At the transition-state theory on r2SCAN+rVV10 level, the etch step (*O)3Si(CF3) + H2O(g) → (*O)3Si(OH) + CHF3(g) (H2O replacing CF3) on OH-terminated SiO2(101) (α-cristobalite, single silanols, 4.9 OH nm⁻²) (in-plane cell area of 1.63 nm²) (remark: this method missed its lab check on barriers; a higher saddle may lie on the way) shows a base-10 logarithm of the reaction rate in s⁻¹ per unoccupied site, starting from the gaseous reactant at 1 Torr and 25 °C of -14.6, a base-10 logarithm of the reaction rate in s⁻¹ per unoccupied site, starting from the gaseous reactant at 1 Torr and 250 °C of -7.6, a base-10 logarithm of the reaction rate in s⁻¹ per unoccupied site, starting from the gaseous reactant at 1 Torr and 600 °C of -3.8, a log10(k/s⁻¹) for barrier crossing from the adsorbed state at 25 °C of -13.3, a log10(k/s⁻¹) for barrier crossing from the adsorbed state at 250 °C of -2.6 and a log10(k/s⁻¹) for barrier crossing from the adsorbed state at 600 °C of 3.0.
At the ωB97M-V with measured sublimation enthalpies level, the reaction 1/2 [RuF5]2(g) + 5/6 B2H6(g) → Ru(s) + 5/3 BF3(g) + 5/2 H2(g) (remark: this method missed its lab check) shows a heat of reaction at 298 K (ΔH) of -10.47 eV.
According to DFT-PBEsol, polar orthorhombic (Pca21) Hf0.5Zr0.5O2 with Ge on 9.38% of the cation sites (stress-free, one quasi-random Zr15Hf14Ge3O64 cell, single domain, axis 1 the long one and 3 along the polarization as counted from fluorite) (remark: not checked against measurements) has a thin-film piezoelectric coefficient d33,f along c, substrate-clamped of -4.64 pm/V.
At the DFT-PBEsol level, polar orthorhombic (Pca21) HfO2 with uncompensated vacancies on 1.56% of the O sites ((001) film at -2% biaxial strain, Hf32O63 cell, uniform polarization reversal with oxygen crossing the cation planes, through Pbcm) (remark: the same calculation in r2SCAN+rVV10 missed its lab check; real films switch at far lower fields) shows an intrinsic coercive field from the maximum slope of the switching path, forward of 21.7 MV/cm and an intrinsic coercive field from the maximum slope of the switching path, backward of 21.9 MV/cm.
According to RPBE//rev-vdW-DF2, CH2C(C)O* + O* -> CHC(C)O* + OH* on Rh (211) (remark: not checked against measurements) has a reaction energy relative to isolated adsorbed species, without coadsorbate interactions of -0.16 eV.
At the rev-vdW-DF2 level, AlH(CH3)Br adspecies on the Al termination of Al3Ta(110) shows a shortest aluminum-aluminum bond from adsorbate to surface of 2.69 Å, a closest Al(ads)–Ta(surf) contact of 2.79 Å, a closest Br(ads)–Al(surf) contact of 2.56 Å, a closest H(ads)–Al(surf) contact of 1.75 Å, a d_Al–Br of the adsorbed species of 2.54 Å and a d_Al–C of the adsorbed species of 1.98 Å.
According to B2GP-PLYP-D3(BJ)//ωB97X-D3(BJ), the reaction POI2(g) + e⁻ → PI2⁺(g) + O(g) + 2e⁻ (remark: not checked against measurements) has an Eth (thermochemical, 0 K) of 12.87 eV.
According to DFT (r2SCAN), layered hexagonal GaN co-doped with 16.7 cat% Ca and 16.7 cat% Ge, held flat (σ = 0, single SQS configuration, Ga32Ca8Ge8N48) (remark: not checked against measurements) has a unit-cell parameter a of 3.425 Å and a unit-cell parameter c of 4.668 Å.
According to DFT (r2SCAN), an O atom (bonded to 3 In and 1 Zn; 2.83 Å from the defect) at an O vacancy holding one H (charge +1; as H on metal; the missing O was bonded to 3 In; nearest metals In at 2.0 Å, In at 2.3 Å, In at 2.5 Å, Zn at 3.6 Å and In at 3.7 Å) in non-crystalline In–Ga–Zn oxide with [In]:[Ga]:[Zn] = 3:1:2 (remark: such values missed their lab check; a learned potential made the glass) has a ¹⁷O quadrupolar coupling constant C_Q of -2.52 MHz and an asymmetry ηQ of the quadrupole coupling tensor of 0.54.
At the transition-state theory on ωB97M-V//PBE0-D3(BJ) level, the gas-phase reaction MoO2Cl2 + SiH4 → MoO2HCl + SiH3Cl (remark: not checked against measurements) shows a log10 k_eff (s⁻¹) per molecule at 100 Pa co-reactant pressure and 200 °C of -9.1, a log10 k_eff (s⁻¹) per molecule at 100 Pa co-reactant pressure and 300 °C of -7.0 and a log10 k_eff (s⁻¹) per molecule at 100 Pa co-reactant pressure and 400 °C of -5.5.
According to DFT (r2SCAN), an O atom (of a hydroxyl; neighbours Zn at 2.08 Å (which has 4 O), Ga at 2.13 Å (5 O), In at 2.18 Å (5 O); H at 0.974 Å; 0.97 Å from the defect) at interstitial H (charge +1; as a hydroxyl; nearest metals Zn at 2.5 Å, Ga at 2.5 Å, In at 2.6 Å, In at 3.4 Å and In at 3.4 Å) in amorphous InGaZnO4 (a-InGaZnO4) (remark: not checked against measurements; a learned potential made the glass; without the cell's charged background, about 0.2 eV higher per unit of positive charge; with the core hole its sign may differ) has an initial-state contribution to the O 1s binding energy shift from the average over O atoms in the defect-free film of 0.85 eV and a change in the atom's initial-state O 1s binding energy on introducing the defect of 1.88 eV.
At the r2SCAN+rVV10 level, Nd-doped, O-deficient tetragonal ZrO2 (P42/nmc) with Nd on 12.5% of cation sites and compensating vacancies on 3.12% of O sites (σ = 0, single SQS configuration, Zr28Nd4O62) (remark: this method missed its lab check; the polar phase is strongly distorted) shows an energy relative to the polar orthorhombic Pca2_1 phase of -29.4 meV per formula unit.